First-principles data

LDA predicts that La-substituted wurtzite GaN (16.7% cation-site substitution) ((0001) film at +1% biaxial strain, one quasi-random Ga40La8N48 cell, lowest unconstrained path found for polarization reversal in 48 formula units) (remark: not checked against measurements) has a switching barrier of 66.9 meV per formula unit. HSE06 on r2SCAN+rVV10 geometries gives cerium-doped ZrO2 in the polar Pca2_1 phase, Ce on 6.25% of cation sites ((111) film at -1% biaxial strain, one quasi-random Zr30Ce2O64 cell, lowest unconstrained path found for polarization reversal in 32 formula units) (remark: not checked against measurements) a switching barrier of 26.3 meV per formula unit. r2SCAN gives Hf0.5Zr0.5O2 (Pca2₁) ((001) film at -3% biaxial strain, one quasi-random Hf16Zr16O64 cell, uniform polarization reversal through the tetragonal structure) (remark: not checked against measurements) a switching barrier of 67.9 meV per formula unit and a spontaneous polarization (half the charge switched along c) of 62.4 μC/cm². r2SCAN gives polar orthorhombic (Pca21) HfO2 with Te on 12.5% of the cation sites (stress-free, one quasi-random Hf28Te4O64 cell, uniform polarization reversal with oxygen crossing the cation planes, through Pbcm) (remark: not checked against measurements) a switching barrier of 187.2 meV per formula unit, an energy of the reversed state relative to the start, with the dopants left in place of -1.3 meV per formula unit and a spontaneous polarization (half the charge switched along c) of 77.0 μC/cm².